Computed values

As5In6P in Pm (shear strain of +1.5% between the [001] and [100] directions) was studied in MACE-MPA-0 (machine-learned potential), where its strain-induced change in total energy equals 0.392 meV atom⁻¹ and its shear stress equals 0.283 GPa.
C10Ge7SiSn2 in C2 (shear strain of +0.75% between the [100] and [001] directions) was studied in PET-OMat-S+D3(BJ) (machine-learned potential), where its strain-induced change in total energy equals 0.465 meV atom⁻¹ and its shear stress equals 1.419 GPa.